When n-type carriers in ScIrF6 (space group R-3) is calculated with r2SCAN+SOC, the thermopower at 900 K for a doping level of 1e+18 cm⁻³ is -826 μV K⁻¹, the thermopower at 900 K for a doping level of 1e+19 cm⁻³ is -628 μV K⁻¹, the thermopower at 900 K for a doping level of 1e+20 cm⁻³ is -430 μV K⁻¹ and the thermopower at 900 K for a doping level of 1e+21 cm⁻³ is -231 μV K⁻¹. We ran r2SCAN+SOC on p-type transport in TeSe2 (space group R-3m) (remark: The undoped crystal's own electrons and holes change the coefficient by 10 μV/K or more up to 10¹⁹ per cm³ at 300 K, up to 10²⁰ at 600 K and up to 10²⁰ at 900 K, and the second set's often at heavier doping and lower temperature too. Those values, of which some even have their sign reversed, hang on the gap, and on giving electrons and holes the same relaxation time. r2SCAN usually makes a gap too narrow. HSE06 gives these bands a gap of 0.32 eV) and found that its thermopower at 900 K for a doping level of 1e+18 cm⁻³ is -26 μV K⁻¹, its thermopower at 900 K for a doping level of 1e+19 cm⁻³ is 12 μV K⁻¹, its thermopower at 900 K for a doping level of 1e+20 cm⁻³ is 222 μV K⁻¹ and its thermopower at 900 K for a doping level of 1e+21 cm⁻³ is 126 μV K⁻¹. When n-type carriers in Sn2Nb2O7 (space group C2/m) is calculated with HSE06+SOC, the thermopower at 900 K for a doping level of 1e+18 cm⁻³ is -783 μV K⁻¹, the thermopower at 900 K for a doping level of 1e+19 cm⁻³ is -585 μV K⁻¹, the thermopower at 900 K for a doping level of 1e+20 cm⁻³ is -388 μV K⁻¹ and the thermopower at 900 K for a doping level of 1e+21 cm⁻³ is -201 μV K⁻¹. We ran HSE06+SOC on electrons in SiNF (space group Pmn21) and found that its thermopower at 900 K for a doping level of 1e+18 cm⁻³ is -685 μV K⁻¹, its thermopower at 900 K for a doping level of 1e+19 cm⁻³ is -487 μV K⁻¹, its thermopower at 900 K for a doping level of 1e+20 cm⁻³ is -289 μV K⁻¹ and its thermopower at 900 K for a doping level of 1e+21 cm⁻³ is -92 μV K⁻¹. We ran r2SCAN+SOC on p-type transport in soddyite (U2SiO8·2H2O) and found that its thermopower at 900 K for a doping level of 1e+18 cm⁻³ is 719 μV K⁻¹, its thermopower at 900 K for a doping level of 1e+19 cm⁻³ is 520 μV K⁻¹, its thermopower at 900 K for a doping level of 1e+20 cm⁻³ is 323 μV K⁻¹ and its thermopower at 900 K for a doping level of 1e+21 cm⁻³ is 133 μV K⁻¹. When n-type carriers in AlSiTe3 (space group P-31m) is calculated with r2SCAN+SOC, the thermopower at 900 K for a doping level of 1e+18 cm⁻³ is -666 μV K⁻¹, the thermopower at 900 K for a doping level of 1e+19 cm⁻³ is -474 μV K⁻¹, the thermopower at 900 K for a doping level of 1e+20 cm⁻³ is -281 μV K⁻¹ and the thermopower at 900 K for a doping level of 1e+21 cm⁻³ is -115 μV K⁻¹. When n-type carriers in AgAuP3 (space group C2/m) is calculated with HSE06+SOC, the thermopower at 900 K for a doping level of 1e+18 cm⁻³ is -286 μV K⁻¹, the thermopower at 900 K for a doping level of 1e+19 cm⁻³ is -297 μV K⁻¹ and the thermopower at 900 K for a doping level of 1e+20 cm⁻³ is -140 μV K⁻¹. When n-type carriers in ThCN (space group C2/m) is calculated with HSE06+SOC, the thermopower at 900 K for a doping level of 1e+18 cm⁻³ is -748 μV K⁻¹, the thermopower at 900 K for a doping level of 1e+19 cm⁻³ is -550 μV K⁻¹, the thermopower at 900 K for a doping level of 1e+20 cm⁻³ is -352 μV K⁻¹ and the thermopower at 900 K for a doping level of 1e+21 cm⁻³ is -155 μV K⁻¹. We ran HSE06 on p-type transport in ErCuPb (space group P6_3mc) and found that its thermopower at 900 K for a doping level of 1e+18 cm⁻³ is -27 μV K⁻¹, its thermopower at 900 K for a doping level of 1e+19 cm⁻³ is -27 μV K⁻¹, its thermopower at 900 K for a doping level of 1e+20 cm⁻³ is -26 μV K⁻¹ and its thermopower at 900 K for a doping level of 1e+21 cm⁻³ is 2 μV K⁻¹. We ran r2SCAN+SOC on p-type transport in Ga8As7N (space group F-43m) (remark: The undoped crystal's own electrons and holes change the coefficient by 10 μV/K or more up to 10²⁰ per cm³ at 300 K, up to 10²⁰ at 600 K and up to 10²⁰ at 900 K, and the second set's often at heavier doping and lower temperature too. Those values, of which some even have their sign reversed, hang on the overlap, and on giving electrons and holes the same relaxation time. r2SCAN can close a real gap. HSE06 gives these bands no gap) and found that its thermopower at 900 K for a doping level of 1e+18 cm⁻³ is 7 μV K⁻¹, its thermopower at 900 K for a doping level of 1e+19 cm⁻³ is 10 μV K⁻¹, its thermopower at 900 K for a doping level of 1e+20 cm⁻³ is 42 μV K⁻¹ and its thermopower at 900 K for a doping level of 1e+21 cm⁻³ is 103 μV K⁻¹. We ran r2SCAN+SOC on n-type carriers in ordered CdTe0.5S0.5 (space group I-42d) and found that its thermopower at 900 K for a doping level of 1e+18 cm⁻³ is -372 μV K⁻¹, its thermopower at 900 K for a doping level of 1e+19 cm⁻³ is -188 μV K⁻¹ and its thermopower at 900 K for a doping level of 1e+20 cm⁻³ is -66 μV K⁻¹. We ran HSE06+SOC on holes in Ge4SiS6 (space group Cc) and found that its thermopower at 900 K for a doping level of 1e+18 cm⁻³ is 715 μV K⁻¹, its thermopower at 900 K for a doping level of 1e+19 cm⁻³ is 516 μV K⁻¹, its thermopower at 900 K for a doping level of 1e+20 cm⁻³ is 319 μV K⁻¹ and its thermopower at 900 K for a doping level of 1e+21 cm⁻³ is 133 μV K⁻¹. We ran r2SCAN+SOC on n-type carriers in Ba3Ge2B6O16 (space group P-1) and found that its thermopower at 900 K for a doping level of 1e+18 cm⁻³ is -583 μV K⁻¹, its thermopower at 900 K for a doping level of 1e+19 cm⁻³ is -386 μV K⁻¹, its thermopower at 900 K for a doping level of 1e+20 cm⁻³ is -197 μV K⁻¹ and its thermopower at 900 K for a doping level of 1e+21 cm⁻³ is -52 μV K⁻¹. When n-type carriers in monoclinic strontium zinc tungstate is calculated with HSE06+SOC, the thermopower at 900 K for a doping level of 1e+18 cm⁻³ is -831 μV K⁻¹, the thermopower at 900 K for a doping level of 1e+19 cm⁻³ is -633 μV K⁻¹, the thermopower at 900 K for a doping level of 1e+20 cm⁻³ is -435 μV K⁻¹ and the thermopower at 900 K for a doping level of 1e+21 cm⁻³ is -238 μV K⁻¹. When p-type transport in barium selenite (BaSeO3) (space group P2_1/m) is calculated with r2SCAN+SOC, the thermopower at 900 K for a doping level of 1e+18 cm⁻³ is 779 μV K⁻¹, the thermopower at 900 K for a doping level of 1e+19 cm⁻³ is 580 μV K⁻¹, the thermopower at 900 K for a doping level of 1e+20 cm⁻³ is 382 μV K⁻¹ and the thermopower at 900 K for a doping level of 1e+21 cm⁻³ is 189 μV K⁻¹. We ran r2SCAN+SOC on p-type transport in germanium monosulfide (GeS) (space group P2_1/m) (remark: The undoped crystal's own electrons and holes change the coefficient by 10 μV/K or more up to 10¹⁹ per cm³ at 600 K and up to 10¹⁹ at 900 K, and the second set's often at heavier doping and lower temperature too. Those values hang on the gap, and on giving electrons and holes the same relaxation time. r2SCAN usually makes a gap too narrow. HSE06 gives these bands a gap of 0.47 eV) and found that its thermopower at 900 K for a doping level of 1e+18 cm⁻³ is 16 μV K⁻¹, its thermopower at 900 K for a doping level of 1e+19 cm⁻³ is 161 μV K⁻¹, its thermopower at 900 K for a doping level of 1e+20 cm⁻³ is 204 μV K⁻¹ and its thermopower at 900 K for a doping level of 1e+21 cm⁻³ is 132 μV K⁻¹. We ran HSE06+SOC on p-type transport in weberite lead antimonate (space group Ima2) and found that its thermopower at 900 K for a doping level of 1e+18 cm⁻³ is 817 μV K⁻¹, its thermopower at 900 K for a doping level of 1e+19 cm⁻³ is 619 μV K⁻¹, its thermopower at 900 K for a doping level of 1e+20 cm⁻³ is 420 μV K⁻¹ and its thermopower at 900 K for a doping level of 1e+21 cm⁻³ is 221 μV K⁻¹. We ran r2SCAN+SOC on p-type transport in strontium hafnate (SrHfO3) (space group Imma) and found that its thermopower at 900 K for a doping level of 1e+18 cm⁻³ is 887 μV K⁻¹, its thermopower at 900 K for a doping level of 1e+19 cm⁻³ is 689 μV K⁻¹, its thermopower at 900 K for a doping level of 1e+20 cm⁻³ is 491 μV K⁻¹ and its thermopower at 900 K for a doping level of 1e+21 cm⁻³ is 294 μV K⁻¹. When holes in Pb2ZrTiO6 (space group Cm) is calculated with HSE06+SOC, the thermopower at 900 K for a doping level of 1e+18 cm⁻³ is 631 μV K⁻¹, the thermopower at 900 K for a doping level of 1e+19 cm⁻³ is 435 μV K⁻¹, the thermopower at 900 K for a doping level of 1e+20 cm⁻³ is 254 μV K⁻¹ and the thermopower at 900 K for a doping level of 1e+21 cm⁻³ is 130 μV K⁻¹. We ran HSE06+SOC on p-type transport in chalcopyrite copper aluminum diselenide and found that its thermopower at 900 K for a doping level of 1e+18 cm⁻³ is 728 μV K⁻¹, its thermopower at 900 K for a doping level of 1e+19 cm⁻³ is 530 μV K⁻¹, its thermopower at 900 K for a doping level of 1e+20 cm⁻³ is 338 μV K⁻¹ and its thermopower at 900 K for a doping level of 1e+21 cm⁻³ is 171 μV K⁻¹. We ran HSE06+SOC on holes in Hf2ZrPd4Sb4 (space group I-42m) and found that its thermopower at 900 K for a doping level of 1e+18 cm⁻³ is 462 μV K⁻¹, its thermopower at 900 K for a doping level of 1e+19 cm⁻³ is 519 μV K⁻¹, its thermopower at 900 K for a doping level of 1e+20 cm⁻³ is 327 μV K⁻¹ and its thermopower at 900 K for a doping level of 1e+21 cm⁻³ is 142 μV K⁻¹. We ran HSE06+SOC on electrons in Mg2ZnF6 (space group Pnnm) and found that its thermopower at 900 K for a doping level of 1e+18 cm⁻³ is -559 μV K⁻¹, its thermopower at 900 K for a doping level of 1e+19 cm⁻³ is -362 μV K⁻¹ and its thermopower at 900 K for a doping level of 1e+20 cm⁻³ is -176 μV K⁻¹. When n-type carriers in La2ScRhO6 (space group P2_1/c) is calculated with r2SCAN+SOC, the thermopower at 900 K for a doping level of 1e+18 cm⁻³ is -788 μV K⁻¹, the thermopower at 900 K for a doping level of 1e+19 cm⁻³ is -589 μV K⁻¹, the thermopower at 900 K for a doping level of 1e+20 cm⁻³ is -391 μV K⁻¹ and the thermopower at 900 K for a doping level of 1e+21 cm⁻³ is -197 μV K⁻¹. When p-type transport in wollastonite-1A (calcium metasilicate) is calculated with HSE06+SOC (remark: The holes are so heavy that they may hop rather than move in bands, which the calculation assumes), the thermopower at 900 K for a doping level of 1e+18 cm⁻³ is 831 μV K⁻¹, the thermopower at 900 K for a doping level of 1e+19 cm⁻³ is 633 μV K⁻¹, the thermopower at 900 K for a doping level of 1e+20 cm⁻³ is 435 μV K⁻¹ and the thermopower at 900 K for a doping level of 1e+21 cm⁻³ is 238 μV K⁻¹. We ran HSE06+SOC on electrons in Sr2ZnAsP (space group Cmc21) and found that its thermopower at 900 K for a doping level of 1e+18 cm⁻³ is -555 μV K⁻¹, its thermopower at 900 K for a doping level of 1e+19 cm⁻³ is -361 μV K⁻¹, its thermopower at 900 K for a doping level of 1e+20 cm⁻³ is -190 μV K⁻¹ and its thermopower at 900 K for a doping level of 1e+21 cm⁻³ is -81 μV K⁻¹. When n-type carriers in AgCuHgGeS4 (space group I-4) is calculated with r2SCAN+SOC (remark: The undoped crystal's own electrons and holes change the coefficient by 10 μV/K or more up to 10¹⁸ per cm³ at 600 K and up to 10¹⁹ at 900 K, and the second set's often at heavier doping and lower temperature too. Those values hang on the gap, and on giving electrons and holes the same relaxation time. r2SCAN usually makes a gap too narrow. HSE06 gives these bands a gap of 1.03 eV), the thermopower at 900 K for a doping level of 1e+18 cm⁻³ is -122 μV K⁻¹, the thermopower at 900 K for a doping level of 1e+19 cm⁻³ is -143 μV K⁻¹ and the thermopower at 900 K for a doping level of 1e+20 cm⁻³ is -98 μV K⁻¹. We ran HSE06+SOC on n-type carriers in Cu2HgO4 (space group I4_1/a) and found that its thermopower at 900 K for a doping level of 1e+18 cm⁻³ is -705 μV K⁻¹, its thermopower at 900 K for a doping level of 1e+19 cm⁻³ is -507 μV K⁻¹, its thermopower at 900 K for a doping level of 1e+20 cm⁻³ is -310 μV K⁻¹ and its thermopower at 900 K for a doping level of 1e+21 cm⁻³ is -124 μV K⁻¹. We ran HSE06+SOC on p-type transport in BaGeB2Se6 (space group P1) and found that its thermopower at 900 K for a doping level of 1e+18 cm⁻³ is 738 μV K⁻¹, its thermopower at 900 K for a doping level of 1e+19 cm⁻³ is 539 μV K⁻¹, its thermopower at 900 K for a doping level of 1e+20 cm⁻³ is 343 μV K⁻¹ and its thermopower at 900 K for a doping level of 1e+21 cm⁻³ is 157 μV K⁻¹. We ran r2SCAN+SOC on p-type transport in monoclinic Ba2BiTaO6 and found that its thermopower at 900 K for a doping level of 1e+18 cm⁻³ is 660 μV K⁻¹, its thermopower at 900 K for a doping level of 1e+19 cm⁻³ is 463 μV K⁻¹, its thermopower at 900 K for a doping level of 1e+20 cm⁻³ is 271 μV K⁻¹ and its thermopower at 900 K for a doping level of 1e+21 cm⁻³ is 115 μV K⁻¹. We ran r2SCAN+SOC on n-type carriers in strontium dialuminate (SrAl4O7) (space group Pmn2_1) and found that its thermopower at 900 K for a doping level of 1e+18 cm⁻³ is -529 μV K⁻¹, its thermopower at 900 K for a doping level of 1e+19 cm⁻³ is -333 μV K⁻¹ and its thermopower at 900 K for a doping level of 1e+20 cm⁻³ is -152 μV K⁻¹. When holes in CdAs2 (space group I4122) is calculated with r2SCAN+SOC (remark: The undoped crystal's own electrons and holes change the coefficient by 10 μV/K or more up to 10¹⁸ per cm³ at 600 K and up to 10¹⁹ at 900 K, and the second set's often at heavier doping and lower temperature too. Those values, of which some even have their sign reversed, hang on the gap, and on giving electrons and holes the same relaxation time. r2SCAN usually makes a gap too narrow. HSE06 gives these bands a gap of 0.93 eV), the thermopower at 900 K for a doping level of 1e+18 cm⁻³ is -36 μV K⁻¹, the thermopower at 900 K for a doping level of 1e+19 cm⁻³ is 444 μV K⁻¹, the thermopower at 900 K for a doping level of 1e+20 cm⁻³ is 293 μV K⁻¹ and the thermopower at 900 K for a doping level of 1e+21 cm⁻³ is 116 μV K⁻¹. We ran r2SCAN+SOC on p-type transport in Cu2HfS3 (space group P2_1/m) (remark: The undoped crystal's own electrons and holes change the coefficient by 10 μV/K or more up to 10¹⁸ per cm³ at 600 K and up to 10¹⁹ at 900 K, and the second set's often at heavier doping and lower temperature too. Those values hang on the gap, and on giving electrons and holes the same relaxation time. r2SCAN usually makes a gap too narrow. HSE06 gives these bands a gap of 1.40 eV) and found that its thermopower at 900 K for a doping level of 1e+18 cm⁻³ is 74 μV K⁻¹, its thermopower at 900 K for a doping level of 1e+19 cm⁻³ is 382 μV K⁻¹, its thermopower at 900 K for a doping level of 1e+20 cm⁻³ is 292 μV K⁻¹ and its thermopower at 900 K for a doping level of 1e+21 cm⁻³ is 142 μV K⁻¹.